DFT results

[r²SCAN] CuAlSnGeAs4 in I-4: formation energy = -0.21 eV per atom
[r2SCAN+U] NiCrO3 in P-1: formation energy = -1.71 eV per atom